## Ta₃AlC₂ in #194, neutral vacancy on the Ta sublattice (3-fold site), 48-atom cell, from the pure elements
rev-vdW-DF2 results
remark: doubtful: it includes the strain energy of another functional's geometry
defect formation energy: 3.65 eV

## Mg3As2 in P42/nmc, neutral As vacancy (site 1 of 3), 40-atom cell, Mg-rich
rSCAN results
remark: doubtful: it includes the strain energy of another functional's geometry
defect formation energy: 2.21 eV

## Cu₂Al₃ in #164, neutral Al on the Cu site, 30-atom cell, Al-rich
DFT (PBE) results
defect formation energy: 1.25 eV

## TiTaSi₄ in #38, neutral Si on the Ti site, 30-atom cell, from the pure elements
DFT (LDA) results
remark: doubtful: it includes the strain energy of another functional's geometry
defect formation energy: 3.84 eV

## ScIrAs in #157, neutral Ir self-interstitial, 27-atom cell, from the pure elements
PET-MAD-S 1.6 (machine-learned potential) results
defect formation energy: 3.01 eV

## Cd₂Hg₂Se₃Te in #6, neutral vacancy on the Hg sublattice (next to 3 Se and 1 Te), 32-atom cell, from the pure elements
MACE-MPA-0+D3(BJ) (machine-learned potential) results
defect formation energy: 0.91 eV

## LiPdO6Cl in P312, neutral Pd interstitial, 27-atom cell, from the pure elements
DFT (PBE) results
remark: doubtful
defect formation energy: -2.32 eV

## ZrTiN₂ in #123, neutral vacancy on the Ti sublattice, 32-atom cell, from the pure elements
SevenNet-l3i5 (machine-learned potential) results
defect formation energy: 2.82 eV

## SnGeSi in #156, neutral Si on the Sn site (next to 1 Ge and 3 Si), 24-atom cell, from the pure elements
DFT (PBEsol) results
defect formation energy: -0.01 eV

## SnGeSSe in Pm, neutral S-on-Se antisite (next to 2 Ge and 1 Sn), 32-atom cell, from the pure elements
r2SCAN+rVV10 results
defect formation energy: -0.19 eV

## CdZn₃S₄ in #156, neutral Cd on the Zn site (site 1 of 3), 32-atom cell, from the pure elements
DFT (LDA) results
remark: doubtful: it includes the strain energy of another functional's geometry
defect formation energy: 0.29 eV

## KPd₂O₃ in #166, neutral vacancy on the O sublattice, 24-atom cell, from the pure elements
DFT (PBE) results
remark: doubtful: it includes the strain energy of another functional's geometry
defect formation energy: 1.98 eV